We ran DFT-HSE06 on Si_Hf–Si_Hf in hafnium(IV) silicate (#141) (charge +1, spin 1/2, about C1 symmetry, nucleus: Si with 4 O at 1.59 to 1.68 Å, part of the defect, 3.97 Å from the atom with the most spin) (remark: the isotropic part lacks core polarization) and found that its Fermi-contact hyperfine coupling a for silicon-29 is 0.01 MHz and its axial component b of the ²⁹Si hyperfine tensor (A∥ = a + 2b) is -0.21 MHz. When P_Si–Va_C in 3C-carborundum (#216) (3C polytype, charge +2, spin 1/2, about C3v symmetry, nucleus: Si with 4 C at 1.88 to 1.91 Å, 6.27 Å from the atom with the most spin, mean of 3 alike) is calculated with DFT-HSE06 (remark: the isotropic part lacks core polarization), the Fermi-contact hyperfine coupling a for silicon-29 is -3.47 MHz and the axial component b of the ²⁹Si hyperfine tensor (A∥ = a + 2b) is -0.78 MHz. We ran DFT-HSE06 on Au_Si–Cr_i in diamond cubic elemental silicon (#227) (charge 0, spin 3/2, about C3v symmetry, nucleus: Si with 4 Si at 2.32 to 2.36 Å, 6.0 Å from the atom with the most spin, mean of 3 alike) (remark: may be spin-contaminated; sensitive to the k-mesh; the isotropic part lacks core polarization) and found that its Fermi-contact hyperfine coupling a for silicon-29 is 3.75 MHz and its axial component b of the ²⁹Si hyperfine tensor (A∥ = a + 2b) is 0.73 MHz. We ran PBEsol on HSE06 geometries on Al_Si–Sn_Si in alpha-quartz silicon(IV) oxide (charge 0, spin 1/2, about C1 symmetry, nucleus: Si with 4 O at 1.61 to 1.62 Å, 3.68 Å from the atom with the most spin) (remark: HSE06, which gave the structure, may spread the hole too far; the isotropic part lacks core polarization) and found that its Fermi-contact hyperfine coupling a for silicon-29 is 11.7 MHz and its axial component b of the ²⁹Si hyperfine tensor (A∥ = a + 2b) is -0.67 MHz. We ran DFT-HSE06 on a Pt_Si center in zincblende SiGe (an ordered alloy, charge +1, spin 1/2, about C3v symmetry, nucleus: Si with 4 Ge at 2.40 Å, 7.92 Å from the atom with the most spin, mean of 3 alike) (remark: sensitive to the k-mesh; rough, as it's sensitive to the k-mesh; the isotropic part lacks core polarization) and found that its Fermi-contact hyperfine coupling a for silicon-29 is -3.42 MHz and its axial component b of the ²⁹Si hyperfine tensor (A∥ = a + 2b) is -1.24 MHz. When Hf_Si–O_i in beta-trisilicon tetranitride (charge -1, spin 1/2, about C1 symmetry, nucleus: Si with 4 N at 1.76 to 1.85 Å and 1 O at 1.79 Å, 1.79 Å from the atom with the most spin) is calculated with DD-PBE0 on HSE06 geometries (remark: this charge is never the stable one; the isotropic part lacks core polarization), the Fermi-contact hyperfine coupling a for silicon-29 is 28.1 MHz and the axial component b of the ²⁹Si hyperfine tensor (A∥ = a + 2b) is -1.20 MHz. We ran DD-PBE0 on HSE06 geometries on a substitutional vanadium impurity at the Si site in disilicon dinitride oxide (#36) (charge -2, spin 3/2, about C1 symmetry, nucleus: Si with 1 O at 1.64 Å and 3 N at 1.65 to 1.75 Å, 3.06 Å from the atom with the most spin) (remark: the isotropic part lacks core polarization) and found that its Fermi-contact hyperfine coupling a for silicon-29 is -7.72 MHz and its axial component b of the ²⁹Si hyperfine tensor (A∥ = a + 2b) is -0.54 MHz. We ran DD-PBE0 on HSE06 geometries on Ga_Al–Si_Al in theta-aluminium oxide (charge 0, spin 1/2, on the Al site with 4 O at a mean 1.77 Å and the Al site with 4 O at a mean 1.77 Å, about C1 symmetry, nucleus: Si with 4 O at 1.66 to 1.72 Å, part of the defect and with the most spin) (remark: this charge is never the stable one; the isotropic part lacks core polarization) and found that its Fermi-contact hyperfine coupling a for silicon-29 is -344 MHz and its axial component b of the ²⁹Si hyperfine tensor (A∥ = a + 2b) is -24.5 MHz. We ran DD-PBE0 on HSE06 geometries on Si_Zr–Si_Zr in monoclinic zirconium oxide (charge +1, spin 1/2, about C1 symmetry, nucleus: Si with 4 O at 1.64 to 1.66 Å, part of the defect, 2.89 Å from the atom with the most spin) (remark: the isotropic part lacks core polarization) and found that its Fermi-contact hyperfine coupling a for silicon-29 is 16.7 MHz and its axial component b of the ²⁹Si hyperfine tensor (A∥ = a + 2b) is -0.61 MHz. We ran PBEsol on HSE06 geometries on Y on Zr's site next to interstitial H in ZrSiO4 (I41/amd) (charge -1, spin 1/2, about C1 symmetry, nucleus: Si with 4 O at 1.59 to 1.68 Å, 3.9 Å from the atom with the most spin) (remark: this charge is never the stable one; the isotropic part lacks core polarization) and found that its Fermi-contact hyperfine coupling a for silicon-29 is -5.82 MHz and its axial component b of the ²⁹Si hyperfine tensor (A∥ = a + 2b) is -0.36 MHz. We ran r2SCAN on HSE06 geometries on Si on Al's site next to Ti on Al's site in wurtzite AlN (P63mc) (charge -1, spin 3/2, about C1 symmetry, nucleus: Si with 4 N at 1.68 to 1.79 Å, part of the defect, 3.21 Å from the atom with the most spin) (remark: the isotropic part lacks core polarization) and found that its Fermi-contact hyperfine coupling a for silicon-29 is -34.0 MHz and its axial component b of the ²⁹Si hyperfine tensor (A∥ = a + 2b) is -0.78 MHz. When Ga on As's site next to Si on As's site in zinc-blende GaAs (F-43m) (charge 0, spin 1/2, about C1 symmetry, nucleus: Si with 4 Ga at 2.36 to 2.45 Å, part of the defect, 4.09 Å from the atom with the most spin) is calculated with r2SCAN on HSE06 geometries (remark: sensitive to the k-mesh; the isotropic part lacks core polarization), the Fermi-contact hyperfine coupling a for silicon-29 is -1.30 MHz and the axial component b of the ²⁹Si hyperfine tensor (A∥ = a + 2b) is -1.44 MHz.